Simulation summary

| compound | space group | theory | E_f [eV per atom] |
|---|---|---|---|
| orthorhombic tantalum niobium oxide (TaNbO₄) | Pmn2₁ | PBEsol | -2.68 |
| cubic sodium gold telluride (Na₃AuTe₂) | I4₁32 | r²SCAN | -0.88 |